We ran r2SCAN with HSE06 band edges on Ge vacancy in gamma-Ge3N4 (space group Fd-3m) (site 16d at 0.5 0.5 0.5) and found that its unpaired electrons (charge -2) is 2, its unpaired electrons (charge -3) is 1 and its unpaired electrons (charge -4) is 0.00.

We ran r2SCAN with HSE06 band edges on a cerium substitutional on yttrium (Ce_{Y}) in yttrium molybdate (space group Pba2) (site 4c at 0.01 0.19 0) and found that its unpaired electrons (charge +1) is 0.00 and its unpaired electrons (charge 0) is 1.

When fluorine on the sulfur site (F_{S}) in RhSF (space group P3m1) is calculated with r2SCAN+rVV10 with HSE06 band edges, the unpaired electrons (charge +1) is 0.00, the unpaired electrons (charge 0) is 1 and the unpaired electrons (charge -1) is 2.

When a europium substitutional on zinc (Eu_{Zn}) in zinc thioaluminate (space group Fd-3m) is calculated with r2SCAN with HSE06 band edges, the unpaired electrons (charge +1) is 6 and the unpaired electrons (charge 0) is 7.

We ran r2SCAN with HSE06 band edges on interstitial H in BiSnSbO6 (space group P312) and found that its unpaired electrons (charge +1) is 0.00, its unpaired electrons (charge 0) is 1 and its unpaired electrons (charge -1) is 0.00.

When a vanadium substitutional on indium in MoIn₂O₆ (space group P4₂/mnm) is calculated with r2SCAN with HSE06 band edges (remark: further charges may be stable; Its formation energy is below zero at every Fermi level, so either the crystal takes up this defect in bulk, or a competing phase that would limit it isn't listed), the unpaired electrons (charge +2) is 0.00 and the unpaired electrons (charge +1) is 1.

When indium on the barium site (In_{Ba}) in In₂Ba₃P₄ (space group C2/c) (site 4e at 0 0.1 0.25) is calculated with r2SCAN+rVV10 with HSE06 band edges (remark: further charges may be stable), the unpaired electrons (charge +1) is 0.00, the unpaired electrons (charge 0) is 1 and the unpaired electrons (charge -1) is 0.00.

When the hydrogen vacancy (V_{H}) in C₁₀H₁₄B₂CdCl₄N₂O₄ (space group P-1) (site 2i at 0.47 0.52 0.9) is calculated with r2SCAN+rVV10 with HSE06 band edges, the unpaired electrons (charge +1) is 0.00, the unpaired electrons (charge 0) is 1 and the unpaired electrons (charge -1) is 0.00.